Computed values

Q: What does rev-vdW-DF2 give for the reaction H2* + Cl* → HCl* + H* on Si-terminated TiSi(210) (axes b < c < a)?
A: The r‡(H–H), breaking bond is 1.10 Å, the d(H–Cl) at the transition state for the incipient bond is 1.50 Å, the ν_imag of the transition state (magnitude, slab frozen) is 185 cm⁻¹, the net Bader charge on the adsorbate in the activated complex is -0.61 e and the ZPE correction to the forward barrier is -0.10 eV.

Task: estimate the rev-vdW-DF2 result for the reaction H2* → 2 H* on Ru(0001) precovered with 2.5 chd per nm² (1.59 nm² cell, chd: 1,3-cyclohexadiene).
Answer: r‡(H–H), breaking bond 1.05 Å, ν_imag of the transition state (magnitude, slab frozen) 384 cm⁻¹ and net Bader charge on the adsorbate in the activated complex -0.11 e

Task: estimate the rev-vdW-DF2 result for H2_ads + F_ads -> HF_ads + H_ads on t-WSi2(112) (Si-terminated).
Answer: r‡(H–H), breaking bond 0.98 Å, d(H–F) at the transition state for the incipient bond 1.24 Å, ν_imag of the transition state (magnitude, slab frozen) 790 cm⁻¹, net Bader charge on the adsorbate in the activated complex -0.80 e and ZPE correction to the forward barrier 0.04 eV

Q: What does rev-vdW-DF2 give for the reaction H2* → 2 H* on Ni/Si-terminated NiSi(111) precovered with 2.6 Si per nm² (lateral cell area: 1.16 nm²)?
A: The r‡(H–H), breaking bond is 1.00 Å, the ν_imag of the transition state (magnitude, slab frozen) is 853 cm⁻¹, the net Bader charge on the adsorbate in the activated complex is -0.37 e and the ZPE correction to the forward barrier is -0.02 eV.

Task: estimate the rev-vdW-DF2 result for H2* + Cl* → HCl* + H* on the Si-terminated PtSi(011) surface (b < a < c).
Answer: r‡(H–H), breaking bond 1.11 Å, d(H–Cl) at the transition state for the incipient bond 1.52 Å, ν_imag of the transition state (magnitude, slab frozen) 745 cm⁻¹, net Bader charge on the adsorbate in the activated complex -0.64 e and ZPE correction to the forward barrier 0.00 eV

Q: What does rev-vdW-DF2 give for the reaction H2* → 2 H* on Al/Ni-terminated NiAl(110) precovered with 8.5 Cl per nm² (lateral cell area: 0.94 nm²)?
A: The r‡(H–H), breaking bond is 1.29 Å, the ν_imag of the transition state (magnitude, slab frozen) is 788 cm⁻¹, the net Bader charge on the adsorbate in the activated complex is -0.31 e and the ZPE correction to the forward barrier is 0.03 eV.

Q: What does rev-vdW-DF2 give for the reaction of adsorbed H2 with adsorbed Cl to give adsorbed HCl and adsorbed H on the Si-terminated (110) surface of Mo3Si?
A: The r‡(H–H), breaking bond is 1.17 Å, the d(H–Cl) at the transition state for the incipient bond is 1.47 Å, the ν_imag of the transition state (magnitude, slab frozen) is 306 cm⁻¹, the net Bader charge on the adsorbate in the activated complex is -0.47 e and the ZPE correction to the forward barrier is -0.11 eV.